Computed values

Compound; Space group; Functional; Bulk resistivity at room temperature [μΩ cm]
germanium triphosphide; R-3m; PBEsol; 24
C15 LaIr2; -; r²SCAN; 54
TiTaRu2; Fm-3m; PBEsol; 38
ScRhH3; Cmcm; r²SCAN; 8